When ZrCuPb in P6₃/mmc, #194 is calculated with PET-OMat-S (machine-learned potential), the second-order elastic constant C44 is 62.48 GPa, the Hill-averaged Poisson ratio is 0.290, the polycrystalline longitudinal elastic wave velocity vl is 3.952 km/s, the aggregate shear-wave velocity VS is 2.148 km/s and the elastic Debye temperature θD is 263.7 K.